DFT results

Q: What does PBE0-D3(BJ)//ωB97X-D3(BJ) give for the gas-phase insertion SiCl(CH3)3 + SiCl2 → CH3Si(CH3)2SiCl3 (remark: the same calculation in ωB97M-V missed its lab check on activation energies)?
A: The ΔH‡(298 K) relative to separated reactants on the singlet surface is 29.9 kJ/mol.

Q: What does ωB97M-V//PBE0-D3(BJ) give for the gas-phase reaction In(OEt)3 + NH3 → In(NH2)(OEt)2 + EtOH (remark: not checked against measurements; the saddle lies below the separated products; the reactants first form a complex; the barrier from the reactants' complex may be much higher)?
A: The one-step activation enthalpy at 298 K relative to the separated reactants is -41.7 kJ/mol, the apparent Gibbs free energy barrier of the single step at 298 K and 1 bar, relative to infinitely separated reactants is 7 kJ/mol, the apparent Gibbs free energy barrier of the single step at 500 K and 1 bar, relative to infinitely separated reactants is 40 kJ/mol and the apparent Gibbs free energy barrier of the single step at 700 K and 1 bar, relative to infinitely separated reactants is 72 kJ/mol.

Task: estimate the CCSD(T)//ωB97M-V result for the gas-phase reaction cyclo[CH2CH2CH2CH2CH2CH2] → cyclo[CH2CH2CH2CH2CHCH] + H2 (remark: the same calculation in ωB97M-V missed its lab check on main-group barriers).
Answer: activation enthalpy of an individual reaction step at 298 K 494.8 kJ/mol

Task: estimate the CCSD(T)//PBE0-D3(BJ) result for the gas-phase reaction BH2(iBu) → BH + isobutane (remark: not checked against measurements).
Answer: single-step barrier height in enthalpy at 298 K 380.9 kJ/mol

Task: estimate the PW6B95-D3(BJ)//ωB97X-D3(BJ) result for the gas-phase formation of SiCl3I and SiH3I from SiHCl3 and SiH2I2 via ligand exchange (remark: not checked against measurements).
Answer: ΔH‡(298 K) relative to separated reactants on the singlet surface 180.7 kJ/mol

Task: estimate the CCSD(T)//PBE0-D3(BJ) result for the gas-phase reaction RuCp(allyl)(CO) + NH3 → Ru(allyl)(NH2)(CO) + CpH (remark: not checked against measurements; the saddle lies below the separated products; the barrier from the reactants' complex may be much higher).
Answer: one-step activation enthalpy at 298 K relative to the separated reactants 188.2 kJ/mol

Task: estimate the RPBE//ωB97M-V result for the gas-phase reaction cyclo[CH(CH2CH3)CH2CH2CH2CH2CH2] → cyclo[C(CH2CH3)CH2CH2CH2CH2CH] + H2 (remark: the same calculation in ωB97M-V missed its lab check on main-group barriers).
Answer: activation enthalpy of an individual reaction step at 298 K 402.6 kJ/mol

Q: What does CCSD(T)//PBE0-D3(BJ) give for the gas-phase reaction Zn(OEt)2 + H2O → Zn(OH)(OEt) + EtOH (remark: not checked against measurements; the saddle lies below the separated products; the reactants first form a complex; the barrier from the reactants' complex may be much higher)?
A: The one-step activation enthalpy at 298 K relative to the separated reactants is -28.6 kJ/mol.

Q: What does r2SCAN+rVV10//PBE0-D3(BJ) give for the gas-phase reaction AlH(CH3)F → Al(CH2)F + H2 (remark: the same calculation in ωB97M-V missed its lab check on main-group barriers; the saddle lies below the separated products)?
A: The activation enthalpy of an individual reaction step at 298 K is 295.6 kJ/mol.

Task: estimate the ωB97M-V//ωB97X-D3(BJ) (ωB97X-V for some structures) result for the gas-phase oxidative addition of NH3 to NiCl2 to form NiH(NH2)Cl2 (remark: this method missed its lab check on activation energies).
Answer: ΔH‡(298 K) relative to separated reactants on the singlet surface 215.0 kJ/mol

Q: What does PW6B95-D3(BJ)//ωB97X-D3(BJ) give for the gas-phase reaction Hf(CH3O)3Cp + cyclo[NHSiH2NHSiH2] → Hf(NHSiH2NHSiH2(cyclo[CHCHCHCHCH]))(CH3O)3 (second reactant: a molecular model of a silazane ring of two Si; surface modeled: silicon nitride) (remark: not checked against measurements; another of the model's groups binds in the highest saddle, which may lie too low; a structure keeps a stray imaginary mode)?
A: The ΔH‡(298 K) relative to separated reactants on the singlet surface is 53.4 kJ/mol.

Q: What does PBE0-D3(BJ)//ωB97X-D3(BJ) give for the protolytic elimination of CH4 from SiH(CH3)3 + N2H4 to form SiH(CH3)2(NHNH2) in the gas phase (remark: the same calculation in ωB97M-V missed its lab check on activation energies)?
A: The ΔH‡(298 K) relative to separated reactants on the singlet surface is 181.8 kJ/mol.

Task: estimate the r2SCAN-D4//PBE0-D3(BJ) result for the gas-phase reaction Ga(iPr)3 + NH3 → Ga(iPr)2(NH2) + C3H8 (remark: not checked against measurements; the barrier from the reactants' complex may be much higher).
Answer: one-step activation enthalpy at 298 K relative to the separated reactants 41.9 kJ/mol

Task: estimate the ωB97M(2)//PBE0-D3(BJ) result for the gas-phase reaction SiPh(OMe)3 + H2O → Si(OH)(OMe)3 + C6H6 (remark: not checked against measurements; the barrier from the reactants' complex may be much higher).
Answer: one-step activation enthalpy at 298 K relative to the separated reactants 152.5 kJ/mol

Q: What does CCSD(T)//ωB97X-D3(BJ) give for vapor-phase H2 addition to MoO2F2 producing MoH(O)(OH)F2 (remark: not checked against measurements; its basis overbinds saddles with such heavy atoms, so the barrier is probably too low)?
A: The ΔH‡(298 K) relative to separated reactants on the singlet surface is 162.9 kJ/mol.

Q: What does CCSD(T)//PBE0-D3(BJ) give for the gas-phase reaction Hf(NEt2)(OMe)3 → HfH(OMe)3 + EtN=CHMe (remark: not checked against measurements; the saddle lies below the separated products)?
A: The single-step barrier height in enthalpy at 298 K is 164.4 kJ/mol.

Q: What does r2SCAN-D4//ωB97X-D3(BJ) give for the reaction of Rh(CH2CHCH2)3 with Si2H6 to form Rh(CH2CHCH2)2(SiH3) and SiH3CH2CHCH2 in the gas phase (remark: not checked against measurements)?
A: The ΔH‡(298 K) relative to separated reactants on the singlet surface is 45.0 kJ/mol.

Q: What does PBE0-D3(BJ)//ωB97X-D3(BJ) give for the gas-phase reaction Hf(MeCp)2(CH3)2 + B(OH)(OSiH3)2 → Hf(OB(OSiH3)2)(MeCp)2(CH3) + CH4 (second reactant: a molecular model of boron's hydroxyl; surface modeled: silica) (remark: not checked against measurements)?
A: The ΔH‡(298 K) relative to separated reactants on the singlet surface is 17.3 kJ/mol.

Task: estimate the r2SCAN-D4//PBE0-D3(BJ) result for the gas-phase reaction TiCl3(NHEt) → TiCl3(NH2) + C2H4 (remark: not checked against measurements).
Answer: single-step barrier height in enthalpy at 298 K 279.1 kJ/mol

Task: estimate the ωB97M(2)//PBE0-D3(BJ) result for the gas-phase reaction InH2(NHtBu) → InH + tBuNH2 (remark: not checked against measurements).
Answer: single-step barrier height in enthalpy at 298 K 202.8 kJ/mol

Task: estimate the CCSD(T)//ωB97X-D3(BJ) result for the protolytic elimination of HI from NbI5 + HCl to form NbClI4 in the gas phase (remark: the same calculation in ωB97M-V missed its lab check on activation energies; its basis overbinds saddles with such heavy atoms, so the barrier is probably too low).
Answer: ΔH‡(298 K) relative to separated reactants on the singlet surface 21.0 kJ/mol

Task: estimate the RPBE//PBE0-D3(BJ) result for the gas-phase reaction Ir(acac)(cod) → Ir(CH3)(cod) + CH3C(O)CHCO (acac: acetylacetonate, cod: 1,5-cyclooctadiene) (remark: the same calculation in ωB97M-V missed its lab check on main-group barriers; the saddle lies below the separated products; a bond opens before this saddle, over an unknown barrier).
Answer: activation enthalpy of an individual reaction step at 298 K 164.8 kJ/mol

Task: estimate the r2SCAN-D4//PBE0-D3(BJ) result for the gas-phase reaction GeH3(NH2) → GeH2 + NH3 (remark: not checked against measurements).
Answer: single-step barrier height in enthalpy at 298 K 220.1 kJ/mol

Task: estimate the r2SCAN-D4//PBE0-D3(BJ) result for the gas-phase reaction Nb(NtBu)(OtBu)3 → Nb(NtBu)(OH)(OtBu)2 + Me2C=CH2 (remark: not checked against measurements).
Answer: single-step barrier height in enthalpy at 298 K 219.5 kJ/mol